Calculated properties

We ran LDA on neutral Mg on the Ge site in cubic dimagnesium germanide (Ge-rich environment, 24 atoms per supercell) and found that its formation energy is 3.33 eV.
When Mo substituting for V (site 3 of 3) in HfV3Al2C2 (P3m1) (1 in 12) is calculated with HSE06, the energy of substitution is 0.55 eV.